Simulation summary

Mg<sub>7</sub>MnV<sub>6</sub>O<sub>14</sub> [R-3] | r2SCAN+U | density: 4.60 g/cm3 | E<sub>hull</sub> (compound itself excluded from the hull): 13 meV per atom